DFT results

[GGA-PBEsol] PtSnS (P213, No. 198), Te_{S} defect, site fraction 1/8: substitution energy = 0.85 eV
[LDA] TaMn (Cmmm, No. 65): density of states within about 0.2 eV of the Fermi level = 1.122 states/eV per atom, mean Fermi velocity = 3.611 10⁵ m/s, spin polarisation near the Fermi level = 24.82 %, largest spin moment on one atom = 0.450 μB
[r²SCAN] AlBN2, (11-20) surface slab, slab thickness of about 7 Å, indexed in the ordered cell, Al atoms nearest the surface replaced with In: electron affinity = 3.18 eV
[LDA] GaAlP2 (P-4m2): lattice constant a = 3.834 Å, lattice constant c = 10.83 Å
[GGA-PBEsol] Fe2O3 (R-3c, No. 167), (10-11) facet, thickness t = 5.8 Å: density of states within about 0.2 eV of the Fermi level = 0.780 states/eV per atom, spin polarisation near the Fermi level = -48.70 %, largest spin moment on one atom = 2.414 μB
[revTPSS] ordered Hf0.25Zr0.25Ti0.5GeSi (C222, No. 21): energy of formation = -0.63 eV/atom
[GGA-PBEsol] Ti3TaNi2Al6 (P2/m): volume = 14.6 Å³/atom
[GGA-PBE] GeBi2Te4 (R3m, No. 160): calculated smallest direct gap = 0.368 eV; vs expt.: GeBi2Te4 (R-3m): band gap 0.18 eV
[PET-MAD-S 1.6 (machine-learned potential)] Y2O3 (R-3c, No. 167), (0001) facet, thickness t = 7.6 Å: surface energy = 1.61 J/m2; vs expt.: Y2O3 (cubic, Ia-3): mean surface energy 1.66 J/m² (surface enthalpy)
[GGA-PBE] CdS (I-4m2), neutral S interstitial, under +2% of biaxial strain in the (001) plane, 32-atom cell, Cd-rich: defect formation energy = 2.74 eV
[r²SCAN] ordered CdSe0.5Te0.5 (R3m, No. 160), In_{Cd} defect (next to 1 Se and 3 Te), site fraction 1/14: lattice constant a = 4.514 Å, lattice constant c = 22.04 Å, mean distance from the doped site to its 4 nearest neighbours = 2.764 Å, change in volume per atom = 1.290 %
[LDA] ordered Hf0.5Zr0.5Cl4 (P2, No. 3) (remark: doubtful): hole mass (harmonic mean over directions) = 1.232 m_e
[GGA-PBEsol] PbGeCSi (P3m1, No. 156), (11-20) facet, thickness t = 3.8 Å: surface energy = 0.75 J/m2
[LDA] ordered Mg0.5Zn0.5Cl2 (Pc, No. 7): volume = 23.0 Å³/atom
[GGA-PBE] α-Al2O3, O_{i}^{0} defect, Al-rich environment, 40 atoms per supercell: defect formation energy = 8.75 eV
[GGA-PBE] LaSbTe (P4/nmm, No. 129) (remark: doubtful): density of states within about 0.2 eV of the Fermi level = 0.166 states/eV per atom
[GGA-PBEsol] AlCu (R-3m), neutral Al vacancy, 32-atom cell, Al-rich (remark: doubtful: it includes the strain energy of another functional's geometry): defect formation energy = 1.45 eV
[MACE-MPA-0 (machine-learned potential)] LiCuAg6O4 (I222, No. 23): energy of formation = -0.44 eV/atom
[GGA-PBE] InGa2Sb3 (Imm2), (010) surface, 6.7 Å film: mean distance to the nearest neighbour = 2.721 Å, distance between the film's outermost nuclei = 5.179 Å, shortest distance between two atoms = 2.688 Å
[PBE+D3(BJ)] Ge2N2O (Cmc21, No. 36), (010) facet, thickness t = 8.8 Å: electron affinity = 5.03 eV
[GGA-PBEsol] Ta3CN2 (Imm2), (010) surface, 9.0 Å film: calculated band gap = 0.00 eV
[GGA-PBE] inverse Heusler Mn2RuSi (F-43m, No. 216) (remark: doubtful: the average over energy may be far from the value at the Fermi level itself, and can even change the other way): spin polarisation near the Fermi level = 73.93 %
[GGA-PBE] h-BN-type MgO, (11-20) facet, thickness t = 5.3 Å: surface energy = 1.16 J/m2; vs expt.: MgO (Fm-3m): mean surface energy 1 J/m² (298 K, in vacuum or inert gas)
[GGA-PBEsol] FeB-type YNi, (010) facet, thickness t = 4.1 Å (remark: doubtful): density of states within about 0.2 eV of the Fermi level = 0.492 states/eV per atom
[optB88-vdW] HfPtSe4 (P-3m1, No. 164), V_{Pt}^{0} defect, 24-atom supercell: density of states within about 0.4 eV of the Fermi level = 0.249 states/eV per atom
[HSE06@PBE] GaAl2PAs2 (I-4m2, No. 119): calculated band gap = 2.03 eV
[GGA-PBEsol] chalcopyrite ZnGeP2, (110) facet, thickness t = 3.8 Å: ionization energy = 5.71 eV
[GGA-PBE] Ba3PbTi4O12 (I4mm, No. 107): energy of mixing from PbTiO3 and BaTiO3 in the P4mm structure = 2.016 meV/atom
[PET-MAD-S 1.6 (machine-learned potential)] ordered In0.8Ga0.2P0.6Sb0.4 (R3m, No. 160): elastic constant C44 = 24.36 GPa, Poisson's ratio (Hill average) = 0.296, Vickers hardness (empirical estimate) = 3.839 GPa, longitudinal speed of sound in a polycrystal = 4.146 km/s, transverse speed of sound in a polycrystal = 2.231 km/s, elastic Debye temperature = 243.8 K
[LDA] sulvanite-type Cu3TaSe4 (P-43m, No. 215), V_{Ta}^{0} defect, supercell size: 32 atoms, reference: pure elements (remark: doubtful: it includes the strain energy of another functional's geometry): defect formation energy = 5.42 eV
[GGA-PBEsol] ordered Sn0.5Ge0.25Si0.25O2 (P2, No. 3), Al_{Ge} defect, site fraction 1/4: lattice constant a = 4.506 Å, lattice constant b = 5.465 Å, lattice constant c = 4.923 Å, mean distance from the doped site to its 6 nearest neighbours = 1.900 Å, change in volume per atom = -0.033 %
[GGA-PBEsol] Li2NbBiO6 (R-3, No. 148), Ti_{Nb} defect, site fraction 1/4: calculated widest gap near the Fermi level = 1.017 eV, calculated gap between filled and empty levels = 0.000 eV